Calculated properties

r²SCAN on HSE06 geometries gives a Mn(Ge) center in diamond-cubic Ge (at the measured lattice, charge -1, spin 2, about Cs symmetry, nucleus: Ge with 4 Ge at 2.42 to 2.46 Å, 4.06 Å from the atom with the most spin, mean of 2 alike) a ∫(ρ↑ − ρ↓) dV over the atom's Voronoi cell of 0.016 electrons.
HSE06 hybrid DFT predicts that the Mg(Si)–Ti(Si) complex in 4H-CSi (4H polytype, charge 0, spin 1, on the quasi-cubic site of Si and the quasi-cubic site of Si, about C1 symmetry, nucleus: Si with 4 C at 1.84 to 1.88 Å, 3.78 Å from the atom with the most spin) (remark: the ground state is unsure) has a ∫(ρ↑ − ρ↓) dV over the atom's Voronoi cell of -0.001 electrons, a s-projected spin magnetization within the atom's PAW sphere of -0.003 electrons, a p-projected spin magnetization within the atom's PAW sphere of -0.006 electrons and a d-projected spin magnetization within the atom's PAW sphere of 0.008 electrons.
PBEsol on HSE06 geometries predicts that the La(Zr)–Ta(Zr) complex in m-O2Zr (charge +1, spin 1/2, about C1 symmetry, nucleus: Zr with 7 O at 2.03 to 2.27 Å, 2.27 Å from the atom with the most spin) (remark: a lower, rearranged state exists) has a ∫(ρ↑ − ρ↓) dV over the atom's Voronoi cell of -0.004 electrons.
DD-PBE0 on HSE06 geometries predicts that a vanadium-for-silicon substitution in β-N4Si3 (charge -2, spin 3/2, about Cs symmetry, nucleus: Si with 4 N at 1.66 to 1.75 Å, 3.18 Å from the atom with the most spin, mean of 2 alike) has a ∫(ρ↑ − ρ↓) dV over the atom's Voronoi cell of 0.010 electrons.
HSE06 hybrid DFT gives Ca on Ga's site in wurtzite GaN (space group P63mc) (charge +1, spin 1, about Cs symmetry, nucleus: Ca with 4 N at 2.19 to 2.26 Å, part of the defect, 2.26 Å from the atom with the most spin) a ∫(ρ↑ − ρ↓) dV over the atom's Voronoi cell of 0.086 electrons, a s-projected spin magnetization within the atom's PAW sphere of 0.011 electrons, a p-projected spin magnetization within the atom's PAW sphere of 0.020 electrons and a d-projected spin magnetization within the atom's PAW sphere of 0.059 electrons.
r²SCAN on HSE06 geometries gives Sn on Hf's site next to interstitial O in monoclinic HfO2 (space group P21/c) (charge -1, spin 1/2, about C1 symmetry, nucleus: Sn with 7 O at 2.03 to 2.29 Å, part of the defect, 3.62 Å from the atom with the most spin) (remark: this charge is never the stable one) a ∫(ρ↑ − ρ↓) dV over the atom's Voronoi cell of 0.000 electrons.
r²SCAN on HSE06 geometries gives the S(O)–Zr(Si) complex in alpha-quartz O2Si (charge +1, spin 1/2, about C1 symmetry, nucleus: Si with 3 O at 1.60 Å and 1 S at 2.13 Å, 2.13 Å from the atom with the most spin) a ∫(ρ↑ − ρ↓) dV over the atom's Voronoi cell of 0.004 electrons.
DD-PBE0 on HSE06 geometries predicts that a Mo(Al) center in wurtzite AlN (space group P6_3mc, hexagonal) (charge 0, spin 1/2, about Cs symmetry, nucleus: Mo with 5 N at 1.98 to 2.63 Å, part of the defect and with the most spin) (remark: the ground state is unsure) has a ∫(ρ↑ − ρ↓) dV over the atom's Voronoi cell of 0.791 electrons.
r²SCAN on HSE06 geometries predicts that Ta on Sn's site next to a vacancy of Sn in rutile SnO2 (space group P42/mnm) (charge -2, spin 1/2, about C1 symmetry, nucleus: Ta with 6 O at 1.82 to 2.15 Å, part of the defect, 5.03 Å from the atom with the most spin) has a ∫(ρ↑ − ρ↓) dV over the atom's Voronoi cell of 0.000 electrons.
DD-PBE0 on HSE06 geometries predicts that the N(O)–Va(O) complex in A-La2O3 (charge 0, spin 1/2, on the O site with 6 La at a mean 2.73 Å and the O site with 4 La at a mean 2.39 Å, about Cs symmetry, nucleus: La with 6 O at 2.30 to 2.74 Å, 5.66 Å from the atom with the most spin) has a ∫(ρ↑ − ρ↓) dV over the atom's Voronoi cell of 0.109 electrons.
r²SCAN on HSE06 geometries gives Cr on Mg's site in MgO (space group Fm-3m) (charge +2, spin 1, about C2h symmetry, nucleus: Cr with 6 O at 1.92 to 1.99 Å, part of the defect and with the most spin) a ∫(ρ↑ − ρ↓) dV over the atom's Voronoi cell of 1.959 electrons.
r²SCAN on HSE06 geometries gives Cr on Ge's site in rutile GeO2 (space group P42/mnm) (charge +1, spin 1/2, about D2h symmetry, nucleus: Ge with 6 O at 1.87 to 1.96 Å, 3.46 Å from the atom with the most spin, mean of 4 alike) a ∫(ρ↑ − ρ↓) dV over the atom's Voronoi cell of 0.003 electrons.